DFT results

At the LAK on r²SCAN geometries level, an O atom (bonded to 2 In and 2 Zn; 3.52 Å from the defect) at an O vacancy (charge +2; the missing O was bonded to 1 In, 2 Ga and 1 Zn; nearest metals Ga at 1.9 Å, Ga at 2.0 Å, Zn at 2.1 Å, In at 2.5 Å and Zn at 3.7 Å) in low-density amorphous InGaZnO4 (5.24 g/cm³) (remark: such values missed their lab check; a learned potential made the glass; includes a lasting rearrangement of the glass) shows a quadrupole coupling C_Q of ¹⁷O of -3.90 MHz.